Calculated properties

- tetragonal SnBaLi₂O₄ (I4̄2m): GGA-PBEsol heat of formation -2.1 eV atom⁻¹
- monoclinic Ag₃Cu₂NaCl₆ (C2): GGA-PBEsol cell volume per atom 23 Å³ per atom
- GaAlNAs (P2221), +2% biaxial strain in the (010) plane: r²SCAN longest Ga–X distance (X = first-shell neighbor) 2.122 Å, lattice strain Δd/d_0 of the (010) planes -2.155 %
- orthorhombic LuAt₃ (Cmcm): r2SCAN+D3(BJ) cell volume per atom 42 Å³ per atom
- trigonal AlSiCN (P3m1): DFT-LDA (remark: without LO-TO splitting) highest Γ-point phonon frequency 806 cm⁻¹
- trigonal MoZrSe₂Te₂ (P3m1): rVV10 (remark: without LO-TO splitting) highest Γ-point phonon frequency 252 cm⁻¹
- orthorhombic MnTi₃ (Immm), at 3 GPa: GGA-PBEsol (remark: without LO-TO splitting) highest Γ-point phonon frequency 281 cm⁻¹
- orthorhombic Zn₂MgTe₃ (Cmc2₁): MACE-MPA-0 (machine-learned potential) cell volume per atom 31 Å³ per atom
- triclinic In₃Au₂CuNi₃Pd₃ (P1̄): GGA-PBEsol aggregate shear-wave velocity V_S 2.257 km s⁻¹, elastic Debye temperature θ_D 306.8 K
- tetragonal Rh₅Ag₂ (I4/mmm), [001] axis strained uniaxially by +3%: r2SCAN+D3(BJ)-ATM D(E) averaged from about 0.2 eV below to about 0.2 eV above E_F 1.109 states/eV per atom, E(ε) − E(0) 7.243 meV per atom, uniaxial stress (+ tensile, − compressive) 5.275 GPa
- tetragonal In₂Sr₄CaBaO₂ (I4/mmm): MACE-MPA-0 (machine-learned potential) cell volume per atom 29 Å³ per atom
- tetragonal NbSiC (P4/nmm): r²SCAN heat of formation -0.1 eV atom⁻¹